[HSE06] orthorhombic Ba3Re2O7 [Cmcm]: calculated band gap = 1.93 eV
[HSE06] orthorhombic Ca3AlAs3 [Pnma]: calculated band gap = 1.35 eV